Relaxed structures from a DFT study of these cases:
- tetrakis(dimethylamido)hafnium adsorbed on a full inhibitor layer of (tert-butyl)(dimethylamino)dimethylsilane (bound by SiMe2(tBu)(NMe2) → SiC8H20N* + ½ H2; 2.0 per nm²) on bare W(110)
- the reaction Hf(NMe2)4 → C8H23HfN4* + H* (by C-H scission; Hf(NMe2)4 = tetrakis(dimethylamido)hafnium) at a full inhibitor layer of (tert-butyl)(dimethylamino)dimethylsilane (bound by SiMe2(tBu)(NMe2) → SiC8H20N* + ½ H2; 2.0 per nm²) on bare W(110)
- the reaction Hf(NMe2)4 → Hf(NMe2)3* + NMe2* (Hf(NMe2)4 = tetrakis(dimethylamido)hafnium) at a full inhibitor layer of (tert-butyl)(dimethylamino)dimethylsilane (bound by SiMe2(tBu)(NMe2) → SiC8H20N* + ½ H2; 2.0 per nm²) on bare W(110)
- the reaction [C8H20NSi]* + Hf(NMe2)4 → NMe2* + [C8H20NSi]Hf(NMe2)3* (Hf(NMe2)4 = tetrakis(dimethylamido)hafnium) at a full inhibitor layer of (tert-butyl)(dimethylamino)dimethylsilane (bound by SiMe2(tBu)(NMe2) → SiC8H20N* + ½ H2; 2.0 per nm²) on bare W(110)
- tetrakis(dimethylamido)hafnium adsorbed on a full inhibitor layer of (tert-butyl)(dimethylamino)dimethylsilane (bound by SiMe2(tBu)(NMe2) → SiC8H20N* + ½ H2; 2.0 per nm²), less one molecule per cell, on bare W(110)
- the reaction Hf(NMe2)4 → C8H23HfN4* + H* (by C-H scission; Hf(NMe2)4 = tetrakis(dimethylamido)hafnium) at a full inhibitor layer of (tert-butyl)(dimethylamino)dimethylsilane (bound by SiMe2(tBu)(NMe2) → SiC8H20N* + ½ H2; 2.0 per nm²), less one molecule per cell, on bare W(110)

They can include metastable forms and reference structures, such as a clean host or a free molecule. Learned potentials proposed many of the starting structures, and made any amorphous part.

A slab (C32H84HfN7Si3W84, net moment 1 μB), relaxed in r2SCAN+rVV10 with the first 42 atoms held:
211
Lattice="12.9382 0 0 -5.9863 11.47 0 0 0 32.5" pbc="T T F"
W 3.862 0.273 6
W 11.586 0.819 6
W 6.373 1.365 6
W 1.159 1.912 6
W 8.883 2.458 6
W 3.669 3.004 6
W -1.545 3.55 6
W 6.179 4.096 6
W 0.965 4.643 6
W 8.69 5.189 6
W 3.476 5.735 6
W -1.738 6.281 6
W 5.986 6.827 6
W 0.772 7.374 6
W 8.497 7.92 6
W 3.283 8.466 6
W -1.931 9.012 6
W 5.793 9.558 6
W 0.579 10.104 6
W -4.635 10.651 6
W 3.09 11.197 6
W 0 0 8.235
W 7.724 0.546 8.235
W 2.51 1.092 8.235
W 10.235 1.639 8.235
W 5.021 2.185 8.235
W -0.193 2.731 8.235
W 7.531 3.277 8.235
W 2.317 3.823 8.235
W 10.042 4.37 8.235
W 4.828 4.916 8.235
W -0.386 5.462 8.235
W 7.338 6.008 8.235
W 2.124 6.554 8.235
W -3.09 7.101 8.235
W 4.635 7.647 8.235
W -0.579 8.193 8.235
W 7.145 8.739 8.235
W 1.931 9.285 8.235
W -3.283 9.832 8.235
W 4.441 10.378 8.235
W -0.772 10.924 8.235
W 6.19 4.091 10.442
W 3.863 0.266 10.477
W 11.608 0.836 10.489
W 6.363 1.346 10.484
W 1.163 1.922 10.47
W 8.899 2.468 10.469
W 3.67 3.007 10.487
W -1.537 3.553 10.489
W 0.957 4.626 10.483
W 8.691 5.191 10.461
W 3.477 5.744 10.478
W -1.749 6.281 10.482
W 5.976 6.821 10.473
W 0.757 7.359 10.464
W 8.5 7.932 10.462
W 3.286 8.468 10.459
W -1.924 9.027 10.498
W 5.787 9.549 10.482
W 0.574 10.103 10.471
W -4.63 10.659 10.483
W 3.094 11.203 10.453
W 1.954 9.298 12.546
W -0.001 0.035 12.649
W 7.759 0.558 12.598
W 5.07 2.171 12.614
W 7.513 3.269 12.607
W 7.289 6.013 12.555
W 2.109 6.576 12.583
W -3.102 7.122 12.637
W 7.145 8.758 12.618
W 4.442 10.368 12.624
W 2.542 1.106 12.654
W 10.247 1.66 12.653
W 2.398 3.797 12.673
W 9.99 4.37 12.691
W 4.827 4.92 12.691
W -0.356 5.439 12.678
W -0.581 8.136 12.652
W -3.312 9.812 12.671
W -0.202 2.788 12.758
W 4.619 7.631 12.76
W -0.763 10.919 12.821
H 11.221 0.226 13.728
C -2.618 11.151 14.449
H 0.419 8.442 14.453
H 2.727 0.613 14.633
C -0.357 4.036 14.73
C 3.884 4.472 14.663
H -0.265 5.179 14.73
H 8.987 6.58 14.667
H -3.337 10.293 14.711
H 2.801 4.133 14.755
H 2.032 10.355 14.906
N 9.716 4.62 15.046
H 1.589 6.873 15.043
H 4.436 3.664 15.144
H 7.602 4.636 15.053
N 4.731 7.463 15.148
H 6.692 8.272 15.103
H -1.313 8.667 15.053
H 8.321 3.021 15.152
H -2.243 6.492 15.246
C -0.264 8.923 15.227
N -0.06 10.366 15.194
H 10.022 1.603 15.257
H 0.576 3.781 15.25
H 6.612 6.511 15.289
H 5.715 1.961 15.427
C 9.702 6.058 15.357
H 3.079 8.737 15.402
H 4.641 9.566 15.365
C 8.423 4.056 15.494
H 7.39 0.344 15.638
C 6.142 7.45 15.583
C 1.289 10.728 15.628
C 4.111 8.678 15.726
H 0.358 1.395 15.809
Si -1.831 3.778 15.848
Si 3.834 5.986 15.755
H 7.046 10.235 15.891
Si -1.407 11.268 15.892
C 2.058 6.499 15.964
C 10.51 2.033 16.143
H 0.07 8.454 16.156
H 1.77 0.484 16.301
C 5.174 1.515 16.269
H 1.496 5.611 16.254
H 11.313 1.354 16.421
H 9.32 6.258 16.367
H 4.325 2.15 16.52
H 8.323 4.085 16.585
H 1.523 10.324 16.62
C 0.91 1.037 16.69
H 1.925 7.256 16.74
H 6.226 7.581 16.669
H -0.4 6.251 16.825
H -2.609 8.611 16.759
H 4.152 8.663 16.822
H 9.769 2.02 16.947
H 5.894 4.068 16.862
C 6.645 10.502 16.865
H 5.838 1.503 17.14
H -3.897 9.757 17.124
H 1.274 1.894 17.254
H 3.173 3.666 17.274
H 5.899 9.867 17.332
N 0.097 0.171 17.514
C 4.384 5.498 17.55
H 6.572 5.582 17.461
C -2.927 9.383 17.463
H 0.517 3.822 17.648
C -1.543 4.543 17.615
C 5.773 4.854 17.61
C -1.088 6.011 17.637
H -1.926 6.703 17.582
C -1.894 10.504 17.604
H 3.972 11.203 17.682
H -0.22 9.072 17.854
C 3.346 4.454 18.012
H 2.662 0.611 18.167
C -0.407 3.712 18.22
H 2.385 4.922 18.231
H 9.341 5.025 18.241
H -0.653 2.65 18.279
C -0.647 9.956 18.325
H 5.068 7.417 18.394
H -3.087 8.903 18.435
H 0.141 10.709 18.423
H 3.071 9.899 18.481
C 3.537 0.101 18.559
H 5.931 4.396 18.596
C 10.188 4.411 18.556
H -0.564 6.219 18.58
C 4.32 6.643 18.571
H 3.337 7.122 18.587
C 3.582 10.863 18.644
H 9.845 3.379 18.655
H 4.286 0.857 18.806
H 7.069 8.311 18.839
H 3.694 3.972 18.934
H 8.797 0.11 18.968
H -0.205 4.062 19.24
H -0.936 9.662 19.342
H -2.744 11.078 19.494
Hf 6.609 11.228 19.511
H -2.464 4.754 19.559
H 4.504 6.246 19.578
N 4.64 10.735 19.621
H 8.511 7.826 19.73
C 7.532 8.32 19.831
H 1.967 1.367 20.238
N 7.663 9.673 20.331
H 6.92 7.69 20.496
H 1.268 2.954 20.576
H 3.747 9.124 20.67
N -0.076 1.325 20.754
C 4.156 10.13 20.849
C 1.25 1.897 20.876
H -1.122 3.077 21.298
H 3.357 10.732 21.307
H -3.463 9.319 21.362
H 10.909 1.566 21.469
C -4.481 9.703 21.539
C -1.042 2.017 21.579
H 4.964 10.034 21.581
H 1.625 1.838 21.909
H -4.394 10.721 21.924
H 8.017 9.082 22.335
H -0.763 1.981 22.642

A slab (C32H84HfN7Si3W84), relaxed in r2SCAN+rVV10 with the first 42 atoms held:
211
Lattice="12.9382 0 0 -5.9863 11.47 0 0 0 32.5" pbc="T T F"
W 3.862 0.273 6
W 11.586 0.819 6
W 6.373 1.365 6
W 1.159 1.912 6
W 8.883 2.458 6
W 3.669 3.004 6
W -1.545 3.55 6
W 6.179 4.096 6
W 0.965 4.643 6
W 8.69 5.189 6
W 3.476 5.735 6
W -1.738 6.281 6
W 5.986 6.827 6
W 0.772 7.374 6
W 8.497 7.92 6
W 3.283 8.466 6
W -1.931 9.012 6
W 5.793 9.558 6
W 0.579 10.104 6
W -4.635 10.651 6
W 3.09 11.197 6
W 0 0 8.235
W 7.724 0.546 8.235
W 2.51 1.092 8.235
W 10.235 1.639 8.235
W 5.021 2.185 8.235
W -0.193 2.731 8.235
W 7.531 3.277 8.235
W 2.317 3.823 8.235
W 10.042 4.37 8.235
W 4.828 4.916 8.235
W -0.386 5.462 8.235
W 7.338 6.008 8.235
W 2.124 6.554 8.235
W -3.09 7.101 8.235
W 4.635 7.647 8.235
W -0.579 8.193 8.235
W 7.145 8.739 8.235
W 1.931 9.285 8.235
W -3.283 9.832 8.235
W 4.441 10.378 8.235
W -0.772 10.924 8.235
W 3.863 0.264 10.475
W 11.583 0.821 10.459
W 6.373 1.362 10.47
W 1.158 1.917 10.483
W 8.876 2.443 10.491
W 3.666 3.001 10.479
W -1.535 3.573 10.495
W 6.187 4.081 10.451
W 0.972 4.657 10.476
W 8.691 5.182 10.46
W 3.475 5.75 10.476
W -1.745 6.269 10.482
W 5.98 6.818 10.467
W 0.745 7.361 10.467
W 8.508 7.941 10.455
W 3.279 8.457 10.479
W -1.927 9.013 10.463
W 5.793 9.557 10.475
W 0.603 10.124 10.48
W -4.625 10.668 10.482
W 3.091 11.197 10.474
W 10.246 1.622 12.597
W 4.993 2.169 12.629
W -0.196 2.767 12.596
W 7.484 3.264 12.595
W 4.816 4.906 12.624
W 7.31 6.037 12.559
W -3.091 7.129 12.572
W -0.562 8.184 12.593
W 7.168 8.761 12.585
W 1.955 9.255 12.595
W 4.472 10.387 12.612
W -0.768 10.938 12.587
W 2.467 1.13 12.704
W 2.288 3.824 12.66
W 9.989 4.364 12.727
W 2.157 6.525 12.659
W -3.255 9.84 12.742
W 6.958 11.452 12.676
W 4.679 7.698 12.751
W 7.762 0.528 12.882
W -0.415 5.455 12.859
C 3.101 5.274 14.371
H 4.212 4.954 14.547
C 1.138 0.827 14.626
H 0.24 0.133 14.738
H 2.566 4.402 14.846
H 8.315 6.163 14.786
H 7.578 3.913 14.938
N 7.823 0.381 15.012
H 0.783 1.802 14.987
N 9.587 4.528 15.132
C -0.529 5.279 15.103
N 4.711 7.635 15.126
H 6.789 7.55 15.14
H -4.159 8.161 15.057
H 5.764 0.591 15.228
H 11.253 1.94 15.247
H 8.739 2.601 15.244
H -2.952 6.584 15.186
H 1.777 8.746 15.194
H 3.809 9.515 15.153
N -3.184 9.998 15.242
H 4.233 1.646 15.282
H -1.079 10.093 15.274
H 9.877 0.143 15.426
C 9.166 5.896 15.423
H 6.024 5.993 15.396
H -0.658 6.331 15.398
H -1.735 8.479 15.419
H 5.555 9.549 15.352
C 8.489 3.625 15.503
H 0.462 4.976 15.461
H 7.73 9.48 15.502
Si 3.223 6.713 15.59
C 5.962 7.052 15.644
C 4.645 9.014 15.637
C -4.223 9.048 15.678
C -1.881 9.518 15.733
C 6.672 0.457 15.811
Si 2.32 0.156 15.878
C 8.9 0.195 15.913
H 0.877 7.444 15.932
C 1.844 7.949 15.939
Si -1.794 4.306 16.023
C 3.683 1.391 16.187
C 11.402 2.473 16.193
H 0.534 10.968 16.414
H 6.713 1.323 16.545
H -0.524 2.256 16.529
H 3.163 2.305 16.49
H 8.867 6.038 16.469
H 2.781 10.711 16.508
H 8.225 3.703 16.567
H 8.956 1.039 16.656
H 4.48 4.091 16.651
H 6.054 7.198 16.728
H -4.123 8.771 16.735
H 4.529 9.045 16.732
H -1.813 9.576 16.828
H 10.719 2.073 16.946
H 1.997 8.401 16.926
H 4.364 1.114 16.996
H 1.943 4.465 17.056
H 6.448 11.363 17.128
C 4.586 4.849 17.432
H 5.605 5.232 17.392
C 3.524 5.946 17.352
H 7.116 9.776 17.513
H -0.801 6.712 17.607
H -2.532 7.017 17.563
H 1.018 2.094 17.651
C 2.196 5.286 17.734
H 1.359 5.987 17.725
C -4.38 11.431 17.695
C 7.151 10.832 17.776
C -1.997 4.907 17.879
C -1.758 6.412 18.04
H -0.107 9.146 18.081
H 0.078 4.256 18.215
H 8.764 5.12 18.183
C 1.523 1.377 18.301
H 6.288 2.691 18.264
H 4.836 7.429 18.311
H 4.322 11.083 18.314
Hf 7.542 0.082 18.43
H 4.47 4.35 18.398
C 3.846 6.985 18.435
H -3.433 9.565 18.401
H 2.51 1.783 18.526
H 9.376 3.486 18.473
H 3.122 7.801 18.471
C 9.614 4.551 18.564
C -3.452 10.633 18.625
H -2.422 11.002 18.591
C -0.904 4.178 18.678
H 2.265 4.864 18.746
H -1.129 3.115 18.789
H 6.789 10.916 18.807
H 11.093 1.068 18.927
H 4.672 2.448 18.924
H 0.746 7.842 18.903
C 0.377 8.868 19.022
C 5.739 2.326 19.14
H -1.743 6.677 19.106
C 10.354 0.297 19.172
H 0.96 1.34 19.243
N 6.043 0.94 19.432
H 3.837 6.495 19.419
N 1.457 9.779 19.359
N 9.055 0.864 19.472
H 9.69 4.776 19.637
H -0.829 4.606 19.687
H -3.8 10.736 19.663
H -0.396 8.852 19.805
H 5.99 2.985 19.984
H 4.758 11.187 20.021
H 4.258 0.665 20.521
H 2.479 8.358 20.541
C 5.338 0.495 20.617
H 9.852 2.468 20.585
C 2.098 9.384 20.599
C 9.088 1.685 20.663
H 8.123 2.163 20.827
H 2.928 10.049 20.836
H -0.482 10.903 20.791
H 1.383 9.418 21.435
H 5.679 1.049 21.503
H 9.329 1.078 21.549

A slab (C32H84HfN7Si3W84), relaxed in r2SCAN+rVV10 with the first 42 atoms held:
211
Lattice="12.9382 0 0 -5.9863 11.47 0 0 0 32.5" pbc="T T F"
W 3.862 0.273 6
W 11.586 0.819 6
W 6.373 1.365 6
W 1.159 1.912 6
W 8.883 2.458 6
W 3.669 3.004 6
W -1.545 3.55 6
W 6.179 4.096 6
W 0.965 4.643 6
W 8.69 5.189 6
W 3.476 5.735 6
W -1.738 6.281 6
W 5.986 6.827 6
W 0.772 7.374 6
W 8.497 7.92 6
W 3.283 8.466 6
W -1.931 9.012 6
W 5.793 9.558 6
W 0.579 10.104 6
W -4.635 10.651 6
W 3.09 11.197 6
W 0 0 8.235
W 7.724 0.546 8.235
W 2.51 1.092 8.235
W 10.235 1.639 8.235
W 5.021 2.185 8.235
W -0.193 2.731 8.235
W 7.531 3.277 8.235
W 2.317 3.823 8.235
W 10.042 4.37 8.235
W 4.828 4.916 8.235
W -0.386 5.462 8.235
W 7.338 6.008 8.235
W 2.124 6.554 8.235
W -3.09 7.101 8.235
W 4.635 7.647 8.235
W -0.579 8.193 8.235
W 7.145 8.739 8.235
W 1.931 9.285 8.235
W -3.283 9.832 8.235
W 4.441 10.378 8.235
W -0.772 10.924 8.235
W 6.189 4.083 10.437
W 3.858 0.262 10.477
W 11.589 0.831 10.479
W 6.366 1.361 10.472
W 1.155 1.902 10.49
W 8.872 2.439 10.486
W 3.659 3 10.472
W -1.541 3.553 10.492
W 0.96 4.644 10.494
W 8.687 5.188 10.452
W 3.475 5.756 10.469
W -1.741 6.271 10.474
W 5.98 6.827 10.471
W 0.763 7.372 10.46
W 8.514 7.941 10.459
W 3.284 8.458 10.49
W -1.927 9.013 10.462
W 5.792 9.559 10.48
W 0.603 10.123 10.482
W -4.632 10.664 10.484
W 3.089 11.198 10.469
W 10.227 1.624 12.605
W 4.979 2.171 12.612
W 7.47 3.27 12.592
W 2.309 3.8 12.63
W 4.832 4.914 12.597
W 7.308 6.05 12.558
W -3.075 7.116 12.59
W -0.51 8.149 12.592
W 7.186 8.766 12.601
W 1.976 9.262 12.606
W 4.461 10.387 12.621
W -0.764 10.936 12.584
W 2.448 1.134 12.706
W 9.978 4.353 12.67
W -0.361 5.462 12.695
W 2.188 6.522 12.687
W -3.236 9.817 12.721
W 6.951 11.459 12.687
W -0.26 2.822 12.756
W 4.699 7.705 12.785
W 7.71 0.562 12.876
C 3.171 5.192 14.333
H 4.282 4.789 14.456
C 1.107 0.676 14.655
H 8.944 6.351 14.741
H -5.696 11.358 14.747
C -0.334 4.062 14.771
H 7.618 4.221 14.811
H 2.646 4.285 14.761
H -0.283 5.203 14.788
H -0.904 11.047 14.872
N 7.574 0.499 15.019
N 9.707 4.418 15.039
H 0.693 1.596 15.089
H 8.515 2.707 15.101
H 6.967 7.338 15.105
H -0.832 9.265 15.123
N -2.786 10.084 15.13
H 2.739 10.256 15.113
H 10.284 1.371 15.217
H 6.196 5.752 15.191
N 4.879 7.416 15.216
H -2.65 8.042 15.177
H 4.211 1.63 15.326
H 0.606 3.814 15.285
H -2.32 6.266 15.346
H 1.81 8.293 15.339
C 8.45 3.754 15.379
C 9.629 5.822 15.432
C -1.347 10.188 15.41
H 6.315 2.119 15.521
H -4.281 8.644 15.501
H 5.734 9.314 15.468
C 6.157 6.771 15.579
Si 3.423 6.452 15.694
C -3.223 8.803 15.7
H 3.994 9.265 15.697
Si 2.371 0.052 15.846
Si -1.803 3.657 15.837
C 2.194 10.945 15.765
C 4.912 8.728 15.887
C 6.859 1.28 15.961
C 10.773 1.837 16.082
C 2.006 7.577 16.137
H 11.697 1.275 16.237
C 3.556 1.451 16.18
H 4.783 3.885 16.172
H 1.097 6.976 16.214
H 2.945 2.35 16.283
H 1.431 10.322 16.333
H 8.2 3.854 16.446
H 6.108 0.666 16.529
H 9.243 5.956 16.451
H -1.164 10.374 16.484
H 2.945 11.351 16.513
H 7.558 1.728 16.732
H 6.309 6.768 16.665
H -3.016 8.725 16.773
H 2.024 4.253 16.927
H 10.136 1.692 16.962
H 5.058 8.61 16.97
H 4.147 1.345 17.093
H 2.174 8.094 17.088
H 6.701 10.459 17.066
C 4.833 4.368 17.151
H -0.33 5.957 17.176
H 5.854 4.729 17.287
C 3.799 5.489 17.33
H 7.775 9.097 17.369
H 0.508 1.384 17.508
H -1.955 6.538 17.524
C -4.236 11.078 17.636
C -1.719 4.35 17.673
C 2.463 4.849 17.733
C 7.524 10.107 17.691
C -1.211 5.79 17.797
H 0.267 3.464 17.925
H 4.656 3.584 17.891
H -0.356 9.183 17.875
H 1.724 5.598 18.025
H 4.285 10.461 17.993
H 9.124 4.904 18.112
C 1.244 0.946 18.18
H 2.045 1.675 18.317
H 9.506 3.204 18.425
C -0.709 3.467 18.409
H 5.229 6.799 18.369
H -2.818 9.574 18.411
Hf 1.59 11.45 18.392
H -1.056 2.437 18.482
C 9.904 4.223 18.458
C 4.227 6.386 18.5
H 11.319 0.262 18.62
H 2.609 4.18 18.591
H 3.539 7.223 18.646
H 0.427 7.785 18.603
C -3.133 10.602 18.592
H -2.245 11.238 18.551
H 7.114 2.895 18.745
H 7.151 10.037 18.722
H -0.925 5.982 18.84
C 0.111 8.817 18.793
C 4.498 11.07 18.876
H 0.759 0.801 19.154
N 1.245 9.636 19.183
N 9.319 0.354 19.304
H -0.564 3.839 19.433
H 4.235 5.805 19.432
H 10.09 4.46 19.515
N 6.377 1.086 19.565
C 6.526 2.53 19.594
H 5.553 3.031 19.557
H -0.658 8.792 19.579
H -3.509 10.642 19.624
H 4.841 10.389 19.668
H 2.168 8.03 20.196
H 10.432 1.813 20.347
C 1.882 9.077 20.362
C 9.609 1.105 20.508
H 7.028 2.863 20.514
C 5.512 0.638 20.639
H 4.515 1.09 20.557
H 2.772 9.643 20.63
H -0.588 11.025 20.618
H 8.735 1.662 20.839
H 1.194 9.091 21.22
H 9.913 0.429 21.321
H 5.923 0.925 21.619

A slab (C24H60N3Si3W84), relaxed in r2SCAN+rVV10 with the first 42 atoms held:
174
Lattice="12.9382 0 0 -5.9863 11.47 0 0 0 27.5" pbc="T T F"
W 3.862 0.273 6
W 11.586 0.819 6
W 6.373 1.365 6
W 1.159 1.912 6
W 8.883 2.458 6
W 3.669 3.004 6
W -1.545 3.55 6
W 6.179 4.096 6
W 0.965 4.643 6
W 8.69 5.189 6
W 3.476 5.735 6
W -1.738 6.281 6
W 5.986 6.827 6
W 0.772 7.374 6
W 8.497 7.92 6
W 3.283 8.466 6
W -1.931 9.012 6
W 5.793 9.558 6
W 0.579 10.104 6
W -4.635 10.651 6
W 3.09 11.197 6
W 0 0 8.235
W 7.724 0.546 8.235
W 2.51 1.092 8.235
W 10.235 1.639 8.235
W 5.021 2.185 8.235
W -0.193 2.731 8.235
W 7.531 3.277 8.235
W 2.317 3.823 8.235
W 10.042 4.37 8.235
W 4.828 4.916 8.235
W -0.386 5.462 8.235
W 7.338 6.008 8.235
W 2.124 6.554 8.235
W -3.09 7.101 8.235
W 4.635 7.647 8.235
W -0.579 8.193 8.235
W 7.145 8.739 8.235
W 1.931 9.285 8.235
W -3.283 9.832 8.235
W 4.441 10.378 8.235
W -0.772 10.924 8.235
W 6.185 4.088 10.448
W 3.861 0.259 10.47
W 11.597 0.831 10.485
W 6.368 1.365 10.455
W 1.162 1.905 10.486
W 8.887 2.463 10.469
W 3.662 3.003 10.477
W -1.541 3.551 10.492
W 0.963 4.642 10.493
W 8.682 5.187 10.455
W 3.477 5.756 10.476
W -1.745 6.267 10.472
W 5.979 6.828 10.471
W 0.758 7.37 10.466
W 8.509 7.943 10.462
W 3.283 8.46 10.49
W -1.928 9.01 10.466
W 5.796 9.563 10.488
W 0.588 10.1 10.465
W -4.628 10.669 10.495
W 3.093 11.195 10.463
W 7.736 0.538 12.608
W 10.231 1.629 12.623
W 5.005 2.16 12.614
W 7.48 3.265 12.61
W 2.317 3.816 12.638
W 4.828 4.934 12.622
W 7.299 6.046 12.57
W -3.088 7.1 12.579
W -0.537 8.152 12.609
W 7.17 8.762 12.597
W 1.95 9.269 12.622
W 4.458 10.401 12.625
W -0.75 10.92 12.591
W 0.04 0.004 12.714
W 2.492 1.127 12.706
W -0.26 2.809 12.731
W 9.951 4.357 12.693
W -0.381 5.457 12.697
W 2.166 6.533 12.681
W -3.21 9.799 12.747
W 4.661 7.717 12.79
C 3.132 5.248 14.363
H 4.248 4.924 14.525
C 1.434 0.701 14.684
C -0.422 3.997 14.732
H 2.627 4.351 14.819
H -0.458 5.136 14.785
H -5.381 11.414 14.827
H 7.489 4.038 14.861
H 10.128 1.216 15.033
H 8.595 6.098 14.983
H 5.141 0.477 15.098
H 1.065 1.624 15.149
H 8.381 2.501 15.102
N 9.583 4.264 15.069
N 4.651 7.636 15.191
H 6.745 7.637 15.206
H -4.136 7.985 15.183
H -1.644 8.145 15.238
N -3.015 9.753 15.195
H 0.516 3.795 15.27
H 6.039 6.038 15.346
H -0.891 9.731 15.343
C 8.332 3.548 15.396
H -2.626 6.223 15.39
H 1.682 8.547 15.413
H 3.665 9.512 15.403
H 7.864 9.423 15.535
H 5.423 9.577 15.486
C 9.407 5.639 15.559
H 4.328 1.885 15.73
Si 3.241 6.598 15.689
C 5.935 7.075 15.67
C -4.119 8.929 15.719
C -1.749 9.147 15.671
H 11.666 1.088 15.843
Si 11.05 3.477 15.777
C 4.545 8.996 15.785
Si -3.221 11.445 15.789
C 4.442 0.806 15.873
C 10.724 1.636 15.861
H 0.84 7.092 15.866
C 1.748 7.668 16.057
H 8.09 3.613 16.464
H 4.465 3.888 16.467
H 9.141 5.665 16.622
H 4.917 0.64 16.846
H 10.185 1.374 16.778
H 6.022 7.143 16.76
H -4.008 8.739 16.793
H -1.738 9.063 16.765
H 1.874 4.426 16.926
H 4.503 8.945 16.881
H -0.473 5.762 17.075
H 1.746 7.994 17.102
H 0.062 0.283 17.17
H 5.669 4.951 17.194
H 2.052 2.199 17.3
C 4.651 4.576 17.296
C 3.605 5.697 17.369
C 2.185 0.028 17.64
H 0.306 3.173 17.602
C -1.705 4.031 17.626
C 2.264 5.049 17.736
H -2.066 6.198 17.681
H 7.428 10.119 17.684
C -1.247 5.488 17.794
C -5.287 11.176 17.841
C 2.421 1.494 18.047
H 1.506 5.792 17.977
H 3.48 1.705 18.195
H -0.923 2.073 18.217
C -0.609 3.117 18.188
H 4.614 3.985 18.219
H 9.166 4.486 18.244
H 9.604 2.783 18.412
H 4.949 7.102 18.415
C 9.984 3.805 18.488
C 3.965 6.643 18.525
H -3.188 9.564 18.489
H -1.906 10.781 18.492
H 2.387 4.403 18.613
H 3.231 7.444 18.646
C -2.983 10.63 18.605
H -0.828 5.635 18.797
H -5.585 11.423 18.867
H 1.901 1.714 18.987
H -0.356 3.416 19.213
H 10.237 3.977 19.542
H 3.979 6.076 19.464
H -3.24 10.894 19.639
